DFT results

Within DFT-r2SCAN, LiSr2Fe2N3 (C2/c) is found to have an average spin moment m_s per Fe site including the moments it induces of 2.88 μB.
Ca3Ir4Ga4 (I-43m) was studied in DFT-r2SCAN, where its second-order elastic constant C11 equals 176 GPa, its second-order elastic constant C12 equals 89.7 GPa and its second-order elastic constant C44 equals 43.9 GPa.